vacuum-separated ZrO2 (-111) slab containing 6 cation layers and constructed from the monoclinic structure (space group P21/c), 2 H2O per face per 44 Å² cell, 2 La_Zr and 1 O vacancy, second-layer cation dopants by LDA on r2SCAN+rVV10 geometries (remark: the same calculation in r2SCAN+rVV10 missed its lab check) → segregation energy, E(La at site) − E(La at slab centre) -0.253 eV per La